DFT results

According to PBE, the (10-10) PbCdTe₂ surface (space group R-3m, rhombohedral) (3.9 Å slab) has a VBM depth below vacuum of 4.2 eV.
At the r2SCAN level, carbon replacing nitrogen (C_N) (next to 3 Ge and 1 Si) in SnGe₄SiN₈ (space group C2/m, monoclinic) (6.25% C doping) shows a calculated largest gap near EF of 0.760 eV and a calculated HOMO-LUMO gap of 0.000 eV.
At the PET-MAD-S 1.6 (machine-learned potential) level, NaCl shows a formation enthalpy of -2.1 eV per atom. Experimentally, it has a formation enthalpy of -410.9 kJ/mol, or -2.129 eV/atom (rock salt (B1), 298 K).
According to WC, a two-dimensional structure of TaWSe₄ (space group C2/m, monoclinic) (1-layer) has a DOS near EF (about ±0.2 eV) of 0.549 states/eV per atom.
According to LDA, W₃MoS₅Se₃ (space group Cm, monoclinic) has a calculated largest gap near EF of 0.718 eV and a calculated HOMO-LUMO gap of 0.718 eV.
According to EAM (force field), γ′-AlNi₃ (space group Pm-3m, cubic) has a mean atomic volume of 11 Å³ per atom.
At the rev-vdW-DF2 level, copper replacing nickel (Cu_Ni) in Ni₂SbPS₆ (space group P31m, trigonal) (25% Cu doping) shows a calculated HOMO-LUMO gap of 0.000 eV.
According to PBE, a neutral silicon-on-nickel antisite (Si_Ni) in FeNiSi₄ (space group R-3m, rhombohedral) (24 atoms per supercell) has an average outward movement of the atoms coordinating the defect site of 0.115 angstrom and a largest displacement magnitude among host-lattice atoms of 0.116 angstrom.
According to PBEsol, Ti₂AlSi₃ (space group Amm2, orthorhombic) has a formation enthalpy of -0.6 eV per atom.
According to PBEsol, a neutral In-on-Ga antisite in InGaAlSb3 (space group Imm2) (30-atom cell, from the pure elements) has a formation enthalpy of 0.1 eV.
According to r2SCAN, the (100) surface of TaVO5 (space group Pmn21) (7.5 Å film) has a VBM depth below vacuum of 7.2 eV.
According to PBEsol, a neutral cobalt-on-niobium antisite (Co_Nb) in TiNbCo₄ (space group F-43m, cubic) (24-atom host supercell, chemical potentials taken from the elemental phases) has a formation enthalpy of 1.1 eV.
According to PBE+D3, a two-dimensional structure of BiSbTe₃ (space group R3m, rhombohedral) (2-layer stack) (remark: doubtful) has an EA of 4.5 eV.
According to PBE+D3(BJ), Al₃PAsSb (space group P3m1, trigonal) has a mean atomic volume of 24 Å³ per atom.
According to LDA, Ga substituting for Li in LiCd (space group Fd-3m) (1 in 16) has an energy of substitution of 0.3 eV.
According to PBE, WGeSi (space group I4mm) has a C13 of 92.93 GPa, a C33 of 415.3 GPa and a C44 of 163.4 GPa.